Computed values

Compound & Symmetry & Theory & Result \\
\hline
CaTi2O4 & Cmcm & r2SCAN+U & electron effective mass m* 2.30 m_e \\
La6Co13Sb & I4/mcm & DFT-r2SCAN & average Bader volume of La 26.2 Å^3; average Bader volume of Co 13.9 Å^3; average Bader volume of Sb 41.2 Å^3 \\
LiBO2 & I-42d & DFT-r2SCAN & energy spacing of the two uppermost valence bands 0.19 eV \\
Ca$_2$Ir$_3$AgSn$_4$ & No. 115 & DFT-r2SCAN & n(Ir 5d) per atom summed over filled states 8.3; occupied Ir 5d band centre relative to E$_F$ -2.49 eV; n(Ag 4d) per atom summed over filled states 9.8; occupied Ag 4d band centre relative to E$_F$ -5.57 eV; n(Sn 5s) per atom summed over filled states 1.5; occupied Sn 5s band centre relative to E$_F$ -7.99 eV \\
Ba$_2$Mg$_4$ZnGa$_3$ & No. 115 & DFT-r2SCAN & enthalpy of formation -0.3 eV atom⁻¹ \\
Ca$_3$HgCl$_8$ & No. 166 & DFT-HSE06 & calculated band-gap energy 3.6 eV \\
HfZn$_2$Ga$_5$ & No. 12 & DFT-r2SCAN & unscreened intraband plasma energy 5.88 eV; minimum unscreened plasma energy over polarizations 4.47 eV; ħω of the lowest plasmon 14.46 eV; plasmonic figure of merit −ε′/ε″ at 633 nm 0.18; fraction of incident sunlight absorbed by an opaque specimen 31 %; visible transmittance T$_{vis}$ at a film thickness of 10 nm 11 % \\
CaHfIr2Ti & I-4m2, #119 & DFT-r2SCAN & mean imaginary dielectric constant ε₂ due to interband transitions at wavelengths of 800 to 2500 nm 22 \\
Na$_2$TlSbS$_4$ & No. 114 & DFT-HSE06 & calculated direct band gap 2.93 eV; calculated band gap with SOC 2.63 eV; calculated direct gap E$_g$,dir with spin-orbit coupling included 2.84 eV \\
Li$_4$Ni$_3$SnO$_8$ & No. 12 & r2SCAN+U & μ$_{0M}$ 0.32 T \\
Zr8O2N & P-3m1 & DFT-r2SCAN & average Bader volume of Zr 21.2 Å^3; average Bader volume of O 11.6 Å^3; average Bader volume of N 11.8 Å^3 \\
Sr2Rh4GeAs3 & P-4m2 & DFT-r2SCAN & n(Rh 4d) per atom summed over filled states 8.4; occupied Rh 4d band centre relative to E$_F$ -2.81 eV; n(Ge 4s) per atom summed over filled states 1.5; occupied Ge 4s band centre relative to E$_F$ -9.02 eV; n(Ge 4p) per atom summed over filled states 2.8; occupied Ge 4p band centre relative to E$_F$ -3.43 eV \\